Calculated properties

Q: What does DFT-r2SCAN give for F_{i}⁰ in ScF3 (scandium fluoride) [R-3c] (32-atom cell)?
A: The net spin magnetization integrated over the cell is 1 Bohr magnetons and the maximum spin magnetic moment on a single atom is 0.460 Bohr magnetons.

Q: What does MEAM (force field) give for WNi8 [I4/mmm]?
A: The average volume per atom is 11 Å³ per atom.

Q: What does DFT (LDA) give for Cd_{Li} in LiLaC2N4 [P2_1/m] (1 in 4) (remark: doubtful)?
A: The net spin magnetization integrated over the cell is 0.111 Bohr magnetons and the maximum spin magnetic moment on a single atom is 0.018 Bohr magnetons.

Task: estimate the DFT-PBEsol result for a (001)-oriented slab of Rb (rubidium) (about 11 Å thick, with In for the outermost Rb).
Answer: mean nearest-neighbour distance 3.566 Å, thickness t measured between outermost atomic centres 4.889 Å and shortest interatomic distance between a substituted site and the remainder of the film 3.566 Å

Task: estimate the DFT-HSE06 result for Sr_{La} in CaLaPd5P2 [P4/mmm] (1 in 4).
Answer: energy of substitution 1.1 eV

Task: estimate the DFT-r2SCAN result for Nb3Ir4Zn(110) [P4/mmm] (8.1 Å film).
Answer: mean nearest-neighbour distance 2.649 Å, extent of the slab's atomic coordinates along the surface normal 6.941 Å and shortest nearest-neighbor distance 2.570 Å

Q: What does DFT-r2SCAN give for B2NP(110) [Pmc2_1] (10.0 Å film)?
A: The EA is 4.1 eV.

Task: estimate the DFT-PBEsol result for Y2CoMnO6(010) [P2_1/c] (11.1 Å film).
Answer: magnetic moment per atom 0.5 μB per atom

Q: What does DFT-PBEsol give for Ga3PSb2(11-20) [P3m1] (8.3 Å film)?
A: The ionization energy is 4.8 eV.

Task: estimate the r2SCAN+D3(BJ) result for Si substituting for Mg in MgGeP2 [I-42d] (1 in 8) (remark: doubtful).
Answer: theoretical largest eigenvalue gap in the neighborhood of the Fermi level 0.571 eV
Experiment gives undoped MgGeP2 (sphalerite, F-43m) a band gap of 2.0 eV.

Task: estimate the DFT-r2SCAN result for Rb13Ba2Au5Br10 [P1] (close pair).
Answer: shortest Ba···Ba pair distance d_min 4.779 Å

Task: estimate the LAK result for HfTa [Pm-3m].
Answer: mean density of states in a window of roughly ±0.4 eV centred on EF 1.687 states/eV per atom and enthalpy of mixing ΔH_mix with respect to pure Im-3m tantalum and Im-3m hafnium 133.3 meV atom⁻¹

Q: What does DFT-HSE06 give for a neutral Ag-on-Sc antisite (next to 7 Ag, 1 Cu and 6 Sc) in Sc6Ag5Cu [Immm] (24-atom cell)?
A: The mean density of states in a window of roughly ±0.4 eV centred on EF is 0.551 states/eV per atom.

Q: What does HSE03 give for AmCl3 (americium(III) chloride) [P6_3/m]?
A: The maximum spin magnetic moment on a single atom is 5.786 Bohr magnetons.

Q: What does MACE-MPA-0 (machine-learned potential) give for Ni_{Zn} in chalcopyrite zinc silicon arsenide [I-42d] (1 in 8)?
A: The energy of substitution is 0.6 eV.

Task: estimate the MS0 result for AgAuCuSn(100) [P2_1/m] (10.2 Å film) (remark: doubtful: it includes the strain energy of another functional's geometry).
Answer: surface energy 0.7 J/m^2